First-principles data

Q: What does r²SCAN give for PbO (space group P4/nmm)?
A: The net magnetization is 0.00 Bohr magnetons per atom.

Q: What does r²SCAN give for Pd3Al7 (space group Im-3m, cubic)?
A: The enthalpy of formation is -0.55 eV per atom.

Q: What does GGA-PBE give for Ca3Cd2 (space group P4/mbm, tetragonal)?
A: The enthalpy of formation is -0.29 eV per atom.

Q: What does GGA-PBEsol give for MgAlSiN3 (space group P21, monoclinic)?
A: The net magnetization is 0.00 Bohr magnetons per atom.

Task: estimate the r2SCAN+rVV10 result for CsSb2I7 (space group Fmm2, orthorhombic).
Answer: crystal density 4.80 g/cm^3, energy relative to competing phases 65 meV atom⁻¹ and cohesive energy 2.27 eV per atom

Task: estimate the r²SCAN result for Ni5Be2H2 (space group P4/mmm).
Answer: atomic volume 7.8 A^3/atom

Q: What does HSE give for ordered Cs0.5Li0.5Cl (space group P4/nmm, tetragonal)?
A: The theoretical VBM–CBM gap is 6.49 eV.

Q: What does r2SCAN+rVV10 give for P3NS3 (space group R3, rhombohedral)?
A: The atomic volume is 20.4 A^3/atom.

Task: estimate the a learned potential, at 300 K with vibrations, on a structure that the potential relaxed and DFT didn't result for BeB2C2 (space group Pmc21, orthorhombic).
Answer: MLIP atomic volume at room temperature with phonon contributions 7.98 A^3/atom

Task: estimate the r²SCAN result for Lu2NiIr (space group Fm-3m, cubic).
Answer: enthalpy of formation -0.76 eV per atom

Task: estimate the a calculation of masses (PBEsol's bands fitted to HSE06's, with spin-orbit coupling) result for LiBeSb (space group R3m, rhombohedral).
Answer: HSE06 Fermi surface complexity factor for electrons 13.7, density of states effective mass for electrons m_de with the HSE06 hybrid functional 2.20 m₀, minimum eigenvalue of the electron effective mass tensor at the HSE06 level 0.29 m₀, HSE06 electron effective mass along the heaviest direction 1.29 m₀, minimum vertical separation between the two lowest conduction bands near the CBM (HSE06) 0.27 eV and assured electron complexity factor (HSE06) 13.7

Task: estimate the r2SCAN+rVV10 result for ZrRuSb (space group F-43m).
Answer: average interband ε_2 from 800 to 2500 nm 2.7, average 700–1350 nm optical absorption per particle volume for a small spherical nanoparticle in water 8.3 μm² per μm³ and average 400–700 nm optical absorption per particle volume for a small spherical nanoparticle in water 5.6 μm² per μm³

Task: estimate the r²SCAN result for RbScO2 (space group R-3m) (remark: without LO-TO splitting).
Answer: ω_max(Γ) 526 cm⁻¹

Q: What does r2SCAN+rVV10 give for Sr3AsN (space group Pm-3m, cubic)?
A: The enthalpy of formation is -1.11 eV per atom.

Task: estimate the r2SCAN+rVV10 result for PdZrS2 (space group P3m1, trigonal).
Answer: theoretical VBM–CBM gap 0.64 eV

Q: What does HSE give for BiAsO4 (space group Cmcm, orthorhombic)?
A: The theoretical VBM–CBM gap is 4.69 eV.

Q: What does r²SCAN give for GaGeVO6 (space group C2, monoclinic)?
A: The net magnetization is 0.00 Bohr magnetons per atom.

Q: What does r²SCAN give for TiPN3 (space group P21)?
A: The crystal density is 3.01 g/cm^3 and the cohesive energy is 5.40 eV per atom.

Task: estimate the r2SCAN+rVV10 result for LiBi2 (space group Fm-3m, cubic).
Answer: net magnetization 0.00 Bohr magnetons per atom

Task: estimate the scattering in proportion to the density of states in r2SCAN result for anti-ReO3 Cu3N (temperature: 300, doping: 20).
Answer: Seebeck coefficient α with DOS-proportional scattering at an n-type carrier density of 10²⁰ cm⁻³ and 300 K -66 uV/K and Seebeck coefficient α at room temperature for 10²⁰ cm⁻³ hole doping with relaxation time τ ∝ 1/DOS 144 uV/K

Q: What does r2SCAN+rVV10 give for Mo3Si4 (space group I4/mmm, tetragonal)?
A: The net magnetization is 0.00 Bohr magnetons per atom.

Q: What does r²SCAN give for Pb2SnF6 (space group Aem2, orthorhombic)?
A: The clamped-ion dielectric permittivity ε(∞) is 3.34, the lowest zone-center optical phonon frequency is 24 cm⁻¹, the frequency of the highest optical mode at the Γ point (LO–TO splitting included) is 416 cm⁻¹ and the smallest eigenvalue of the total (electronic + ionic) static dielectric tensor is 14.79.

Q: What does r²SCAN give for MoGa2Al3 (space group P6322, hexagonal)?
A: The crystal density is 5.74 g/cm^3, the energy relative to competing phases is 88 meV atom⁻¹, the cohesive energy is 3.83 eV per atom and the DOS(E_F) is 0.15 per eV per atom.

Q: What does HSE give for Li5CdO3 (space group P2/m, monoclinic)?
A: The enthalpy of formation is -1.65 eV per atom.